When C on O's site with added H near the interface of amorphous SiO2 on amorphous InGaZnO4 (4.0 Å into the amorphous InGaZnO4 from interface 1) is calculated with HISS (remark: one site in one model; shallow levels aren't counted; the passivant doesn't stay bonded at the defect; includes a wider rearrangement of the stack; its depth differs with its charge), the stable charge with the Fermi level at the VBM of amorphous InGaZnO4 is 7 e and the stable charge with the Fermi level at the CBM of amorphous InGaZnO4 is 5 e. We ran HISS on oxygen interstitial near the heterointerface of an amorphous HfO2 film on amorphous InGaZnO4 (3.2 Å into the amorphous HfO2 from interface 2, bonded to 1 Hf + 1 O at charge +2, bonded to 1 Ga + 2 In + 1 Zn at charge -2) (remark: one site in one model; shallow levels aren't counted; the defect moves or rebonds away from this site; its depth differs with its charge) and found that its stable charge with the Fermi level at the VBM of amorphous InGaZnO4 is 2 e and its stable charge with the Fermi level at the CBM of amorphous InGaZnO4 is -2 e.